## Cs$_{2}$PbCl$_{2}$At$_{2}$ (space group I4/mmm, no. 139)
HSE results
calculated smallest direct gap: 3.051 eV
hole mass (harmonic mean over directions): 0.793 m_e